Computed values

Within PET-OMAD-S (machine-learned potential), the neutral Sc vacancy (11-fold site) in Sc₆PdSi₂ in P31m (27-atom cell, from the pure elements) is found to have a formation energy of 2.31 eV. Within r2SCAN meta-GGA, a neutral N interstitial in FeSb4 in C2221 (30-atom cell) is found to have a net spin moment of the cell of 1 μB and a largest spin moment on one atom of 1.440 μB. Within r2SCAN meta-GGA, Ti₅SiO₁₂ in P1 is found to have a mean electron effective mass of 1.78 m_e. Within r²SCAN+rVV10, the (112̄0) face of In₃AlO₆ in P6̄m2 (3.4 Å film) is found to have a surface energy of 1.14 J/m2. Within DFT-LDA, the (0 1 0) face of Pt₆Ni₅Si in Cmmm (17.3 Å film) (remark: doubtful: it includes the strain energy of another functional's geometry) is found to have a surface energy of 2.81 J/m2. A Bi atom occupying a Ti lattice site in Ti₃AuH₃ in Pm3̄n (1 in 12) was studied in DFT (PBEsol), where its substitution energy equals 2.74 eV. Within r2SCAN meta-GGA, Al₂PAs in P6̄m2 is found to have a density of states within about 0.2 eV of the Fermi level of 0.188 states/eV per atom and a mean Fermi velocity of 5.506 10⁵ m/s. Within TM, a (101) film of Hf5AlPb2 (about 7 Å thick) is found to have a work function of 3.75 eV. Within r2SCAN meta-GGA, CaPd2NiGa4 in R-3m is found to have a density of states within about 0.2 eV of the Fermi level of 0.335 states/eV per atom. Within r²SCAN+SOC, a Cd atom occupying a Cu lattice site (next to 2 Co, 6 Cu and 6 Ti) in Ti₄CoCu₃ in P4mm (1 in 12) (remark: doubtful: it includes the strain energy of another functional's geometry) is found to have a substitution energy of 0.56 eV. Neutral antisite Hf on the Sc sublattice in YSc₂Hf₃N₆ in C2/m (36-atom cell) was studied in r2SCAN meta-GGA, where its mean outward shift of the defect site's first shell of neighbours equals -0.019 Å and its largest shift of a host atom equals 0.024 Å. Ba₃Pd₄Zn₄ in I4̄3m was studied in MACE-MPA-0 (machine-learned potential), where its bulk modulus equals 47 GPa.